Calculated properties

Task: estimate the LAK + Landauer transport result for the Σ29 (520)[001] symmetric tilt grain boundary in bcc W (remark: the same calculation in r2SCAN missed its lab check).
Answer: specific resistance 1.72 fΩ m², mean electron reflection probability 56.6 % and conductance per area from the Landauer formula 0.3296 ×10¹⁵ S/m²

Task: estimate the PBEsol with spin–orbit coupling + Landauer transport result for the Σ59 (7-13)[11-2] symmetric tilt grain boundary in fcc Ir (remark: the same calculation in r2SCAN missed its lab check).
Answer: specific resistance 0.654 fΩ m², mean electron reflection probability 56.1 % and conductance per area from the Landauer formula 0.8576 ×10¹⁵ S/m²